Calculated properties

We ran PBEsol+U on layered lithium niobite and found that its computed largest eigenvalue gap in the neighborhood of the Fermi level is 1.643 eV and its computed HOMO-LUMO gap is 1.643 eV.